Simulation summary

O12SrW4 (space group Im-3m, no. 229); r²SCAN+U; energy of formation: -2.37 eV per atom
Mn3Pt5 (space group Cmmm), (221) surface, slab: large; learned potential, on a structure that it relaxed and DFT didn't; adsorption energy of C by a learned potential, on a structure that it relaxed and DFT didn't: 2.05 eV; adsorption energy of CO by a learned potential, on a structure that it relaxed and DFT didn't: -1.56 eV; adsorption energy of C less that of CO by a learned potential, on a structure that it relaxed and DFT didn't: 3.61 eV